Simulation summary

At the PET-OMat-S (machine-learned potential) level, L10 FePt (space group P4/mmm) (+1.5% biaxial strain in the (001) plane, other dimensions held) shows an E(ε) − E(0) of 7.304 meV atom⁻¹ and a ⟨σ∥⟩ (tension positive) of 1.540 GPa.

At the mBJ level, MgO2Sn (space group P4mm, no. 99) shows an electron band mass of 0.57 m_e.